Simulation summary

With LDA, we obtain for Ag3AuS2(0001) (space group R32) (slab thickness = 5.5 Å) a surface energy of 0.9 J/m2.
Calculations on ordered Sn0.5Si0.5O2 (space group I41md) with PBEsol yield a volume of 10 Å³/atom.
With LDA, we obtain for a neutral vacant Si site (Va_Si) (site 1 of 2) in ordered Ge0.5Si2.5N4 (space group I-4) (28-atom supercell) a net spin moment of the cell of 4 μB and a largest spin moment on one atom of 0.253 μB.
With LDA, we obtain for a (110)-oriented slab of MnZnS2 (~7 Å slab cut parallel to {100} of the cubic parent structure, with Ba occupying the outermost Mn sites) a mean distance to the nearest neighbour of 2.492 Å, a height between the outermost atoms of 7.888 Å and a distance from a replaced site to the nearest atom of the rest of the film of 2.853 Å.
With PBE, we obtain for In4Ga2PNAs4 (space group C222) an energy of mixing from In2GaPAs2 and In2GaNAs2 in the I-4m2 structure of -4.701 meV/atom.
With r2SCAN, we obtain for gamma-TiAl(110) (slab thickness = 4.0 Å) a surface energy of 1.8 J/m2.
Calculations on rock-salt PbSe(001) (slab thickness = 18.5 Å) with WC yield an ionization potential of 4.4 eV.
Calculations on a (001)-oriented slab of Fe2Co (~12 Å slab cut parallel to {110} of the cubic parent structure, with Mo occupying the outermost Fe sites) with PBEsol yield a density of states within about 0.2 eV of the Fermi level of 1.157 states/eV per atom, a spin polarisation near the Fermi level of -41.13 % and a largest spin moment on one atom of 2.533 μB.
With PBEsol, we obtain for ordered PbS0.75Se0.25(10-10) (space group R-3m) (slab thickness = 6.1 Å) a surface energy of 0.5 J/m2.
With PBE, we obtain for the (11-20) surface of AlBN2 (space group P3m1) (4.3 Å film) an ionization potential of 4.9 eV.
Calculations on a two-dimensional structure of anti-litharge CuI (2L) with PBE+D3(BJ) yield a hole mass (harmonic mean over directions) of 0.553 m_e.
With r2SCAN, we obtain for rutile-type RuO2 a formation energy of -1.2 eV/atom. In the lab, it shows a formation enthalpy of -305 kJ/mol.
Calculations on PtCoOSe (space group R3m) with MACE-MPA-0 (machine-learned potential) (remark: doubtful: it relaxed to a cell whose proportions differ from the given one's by over 8%) yield a volume of 15 Å³/atom.
Calculations on CoPt(11-20) (space group R-3m) (slab thickness = 8.0 Å) with r2SCAN yield a magnetic moment of 1.2 μB/atom.
Calculations on RuCo5(001) (space group P2/m) (slab thickness = 18.6 Å) with PET-OMat-S (machine-learned potential) yield a surface energy of 2.2 J/m2.
With PET-OMAD-S+D3(BJ) (machine-learned potential), we obtain for a two-dimensional structure of ZrSSe (space group C2/m) (2L) a cleavage energy of 0.8 J/m2.
Calculations on LaYAl2O6 (space group P4/mmm) with HSE06 yield a calculated band gap of 4.6 eV.
With PBE, we obtain for the (010) surface of Sc2TiSiO7 (space group Cm) (8.7 Å film) an ionization potential of 6.4 eV.
With WC, we obtain for Si incorporated on the Sb sublattice (Si_Sb) (next to 6 Se) in a sheet of Sb2Se2Te (25% Si-doped, at an in-plane biaxial strain of -1.6%) a calculated widest gap near the Fermi level of 0.280 eV and a calculated gap between filled and empty levels of 0.000 eV.
Calculations on orthorhombic NiGe(001) (space group Pnma) (slab thickness = 5.7 Å) with PBEsol yield a surface energy of 1.6 J/m2.
Calculations on 3C-SiC (space group F-43m) with SevenNet-l3i5 (machine-learned potential) yield a bulk modulus of 196 GPa. Experiment gives it a bulk modulus of 220 GPa (β).
Calculations on ordered Ga0.6Al0.4P0.2Sb0.2As0.6 (space group Cm) with PET-OMat-S (machine-learned potential) yield a formation energy of -0.3 eV/atom.
Calculations on MgZn2O3(010) (space group Imm2) (slab thickness = 19.6 Å) with r2SCAN yield an ionization potential of 6.3 eV.
Calculations on P substituting for Te in a sheet of PtTe2 (4.17% P) with LDA (remark: doubtful) yield a calculated widest gap near the Fermi level of 0.390 eV.
With PBE, we obtain for a neutral vacant Zn site (Va_Zn) in Mg6Zn2BN (space group P4/mmm) (40-atom supercell) a mean outward shift of the defect site's first shell of neighbours of 0.098 Å and a largest shift of a host atom of 0.158 Å.
Calculations on MnGa(001) (space group P213) (slab thickness = 4.7 Å) with PBEsol yield a work function of 4.6 eV.
Calculations on ordered Zr0.5Ti0.5Si0.5Ge0.5(010) (space group P21/m) (slab thickness = 7.4 Å) with PET-MAD-S 1.6 (machine-learned potential) yield a surface energy of 1.8 J/m2.
Calculations on Sb6SeTe8 (space group Cm) with r²SCAN+D4 (remark: doubtful: it includes the strain energy of another functional's geometry) yield a formation energy of -0.1 eV/atom.
With PBEsol, we obtain for MnFeCo2 (space group Imm2) a formation energy of 0.1 eV/atom.
With PBE, we obtain for ordered Ga0.8Al0.2P(100) (space group I-4) (slab thickness = 8.7 Å) a calculated smallest direct gap of 1.342 eV.
Calculations on N substituting for S in CoSbS (space group P213) (1 in 8) with PBE yield a calculated widest gap near the Fermi level of 0.469 eV and a calculated gap between filled and empty levels of 0.000 eV. Experiment gives undoped CoSbS (pararammelsbergite type, Pbca) a band gap of 0.5 eV (thermal gap, from data above 600 K, resistivity vs temperature).
With MACE-MPA-0 (machine-learned potential), we obtain for Ge incorporated on the As sublattice (Ge_As) (site 3 of 3) in Ga6PNAs3Sb (space group P1) (1 of 12 replaced) a substitution energy of 0.9 eV.